Simulation summary

Calculations on Sr2AgAuAs2 [P-6m2] with HSE06 yield a theoretical band gap in the presence of spin-orbit coupling of 0.00 eV.
With r²SCAN, we obtain for Y2HfRh3 [#164] a small-sphere absorption in water over the 400–700 nm range of 20 μm²/μm³ and a small-sphere absorption in water over the 700–1350 nm range of 7.5 μm²/μm³.
Calculations on Li3US4 [#139] with r²SCAN yield a formation energy from the elements of -1.58 eV/atom.
Calculations on Mg6InSn5 [#71] with r²SCAN yield a hyperbolic spectral bandwidth Δ(ħω) of 0.24 eV and a mean imaginary part of the interband dielectric function from 800 to 2500 nm of 25.
Calculations on Li2CaGeO4 [#121] with r²SCAN yield an abs(C_Q) for Ca of 1.71 MHz, a highest ν_NQR(Ca) of 0.367 MHz, a V_zz(Ge) of 1.58 ×10²¹ V/m², an EFG asymmetry (Ge) of 0.00, an abs(C_Q) for Ge of 7.47 MHz and a highest ν_NQR(Ge) of 1.25 MHz.
With r²SCAN, we obtain for Hf6CoBi2 [P-62m] a wavelength of the reflectance dip of 390 nm and a reflectance at the dip minimum of 43 %.
Calculations on Rb2KAu3As2 [#166] with r²SCAN+rVV10 yield a formation energy from the elements of -0.53 eV/atom.
Calculations on Y2ZrNi2 [Immm] with r²SCAN yield a formation energy from the elements of -0.28 eV/atom.
With r²SCAN, we obtain for Ir2ZnSi [#123] a first-neighbor distance r(Ir–Si) of 2.48 Å and a first-neighbor distance r(Ir–Zn) of 2.72 Å.
With r²SCAN+U, we obtain for BiMn2O2(PO4) [#62] an electron effective mass m_n* (density of states) of 2.0 mₑ, a conduction-band effective DOS at 300 K of 7.2e+19 cm⁻³, an energy offset of the next same-spin conduction band of 0.01 eV, an effective mass of holes of 2.6 mₑ, a density of states effective mass of holes of 3.6 mₑ and a valence-band effective DOS at 300 K of 1.7e+20 cm⁻³.
Calculations on CsScGeBr6 [#149] with r²SCAN+rVV10 yield an electron effective mass m_n* (density of states) of 27 mₑ, a conduction-band effective DOS at 300 K of 3.6e+21 cm⁻³, a spacing of the two lowest CBs of 0.00 eV, an effective mass of holes of 12 mₑ, a density of states effective mass of holes of 19 mₑ and a valence-band effective DOS at 300 K of 2e+21 cm⁻³.
With r²SCAN, we obtain for TiTaB4 [#71] a G of 252 GPa, a Young's modulus of 587 GPa, a transverse contraction ratio of 0.16, a calculated density of 8.54 g cm⁻³, a bulk modulus of elasticity of 289 GPa and an A_U of 0.15.